formula	space group	method	basal-plane resistivity due to electron-phonon scattering at 300 K [uOhm cm]	ρ$_{ph}$(300 K) along c [uOhm cm]	e-ph coupling constant	electron MFP at 300 K [nm]
hexagonal HfZn$_3$	P6$_3$/mmc, hexagonal	DFT (PBEsol)	34.25	35.89	0.643	4.763